First-principles data

formula, symmetry, system, method, "shortest V-C distance (among the unstrained crystal's neighbours, at the highest stress) [Å]", "longest V-C distance (among the unstrained crystal's neighbours, at the highest stress) [Å]", "shortest Al-Al distance (among the unstrained crystal's neighbours, at the highest stress) [Å]", "longest Al-Al distance (among the unstrained crystal's neighbours, at the highest stress) [Å]", "shortest V-Al distance (among the unstrained crystal's neighbours, at the highest stress) [Å]", "longest V-Al distance (among the unstrained crystal's neighbours, at the highest stress) [Å]"
V2AlC, P63/mmc, "MAX-phase structure, in tension along [10-10], other stresses relaxed", r2SCAN, 1.98, 2.45, 2.83, 3.48, 2.74, 2.80